Simulation summary

We ran r2SCAN+SOC on orthorhombic In2Al2NP3 (Pmm2) (under uniaxial strain of -3% in the [010] direction) and found that its volume is 19.7 Å³/atom.